Simulation summary

formula	symmetry	case	functional	remark	M_tot per cell [μB]	largest local spin magnetic moment μ_spin [μB]
Na₂TiMoO₆	R3	bismuth substituting for titanium, substitution level 1/4	optB86b-vdW	doubtful	0.418	0.060